NpPtSn [F-43m] by r2SCAN+rVV10 → mean atomic volume 24.6 Å3/atom